r²SCAN+rVV10 shifted to the HSE06 gap gives Y6RuBr10 (space group P-1) a long-wavelength refractive index of 2.62, an ε_inf of 6.87, a refractive index n (λ = 589 nm) of 2.60, a long-wavelength refractive-index anisotropy of 0.301, a birefringence Δn at 589 nm of 0.214 and a photon energy at which the direct absorption coefficient reaches 1 μm⁻¹ of 0.70 eV.
r²SCAN shifted to the HSE06 gap predicts that Ru3Zr2Sb2 (space group R3m, no. 160) has a long-wavelength refractive index of 4.60, an ε_inf of 21.1, a refractive index n (λ = 589 nm) of 5.51, a long-wavelength refractive-index anisotropy of 0.047, a birefringence Δn at 589 nm of 0.016 and a photon energy at which the direct absorption coefficient reaches 1 μm⁻¹ of 1.35 eV.
r²SCAN shifted to the HSE06 gap predicts that Li4GaRuO6 (space group C2) has a long-wavelength refractive index of 2.18, an ε_inf of 4.75, a refractive index n (λ = 589 nm) of 2.31, a long-wavelength refractive-index anisotropy of 0.165, a birefringence Δn at 589 nm of 0.237 and a reciprocal dispersive power of 9.0.
r²SCAN shifted to the HSE06 gap predicts that TiCr3Mg2S8 (space group R-3m, no. 166) has a long-wavelength refractive index of 2.70, an ε_inf of 7.32, a refractive index n (λ = 589 nm) of 2.26, a long-wavelength refractive-index anisotropy of 0.155, a birefringence Δn at 589 nm of 0.159 and a photon energy at which the direct absorption coefficient reaches 1 μm⁻¹ of 1.61 eV.
r²SCAN shifted to the HSE06 gap with spin–orbit coupling predicts that Ba4BiAsCl2 (space group P2/m) has a long-wavelength refractive index of 2.58, an ε_inf of 6.65, a refractive index n (λ = 589 nm) of 2.78, a long-wavelength refractive-index anisotropy of 0.047, a birefringence Δn at 589 nm of 0.394 and a photon energy at which the direct absorption coefficient reaches 1 μm⁻¹ of 1.08 eV.
r²SCAN shifted to the HSE06 gap gives AgCu5F12 (space group P-1) a long-wavelength refractive index of 1.76, an ε_inf of 3.10, a refractive index n (λ = 589 nm) of 1.86, a long-wavelength refractive-index anisotropy of 0.217, a birefringence Δn at 589 nm of 0.280 and a reciprocal dispersive power of 6.5.
r²SCAN+U+rVV10 shifted to the HSE06 gap predicts that MnP5O15 (space group P2_1/m, no. 11) has a long-wavelength refractive index of 1.73, an ε_inf of 3.00, a refractive index n (λ = 589 nm) of 1.82, a long-wavelength refractive-index anisotropy of 0.136, a birefringence Δn at 589 nm of 0.153 and a photon energy at which the direct absorption coefficient reaches 1 μm⁻¹ of 2.21 eV.
r²SCAN+rVV10 shifted to the HSE06 gap predicts that K2AgPaSe4 (space group P2/m) has a long-wavelength refractive index of 2.51, an ε_inf of 6.28, a refractive index n (λ = 589 nm) of 2.91, a long-wavelength refractive-index anisotropy of 0.402, a birefringence Δn at 589 nm of 1.034 and a photon energy at which the direct absorption coefficient reaches 1 μm⁻¹ of 1.72 eV.